PET-MAD, on a structure that it relaxed and DFT didn't gives the (001) Bi₃Er₃Ni₂ surface in No. 44 an adsorption energy of CH3 by a learned potential, which relaxed the structure of -0.08 eV.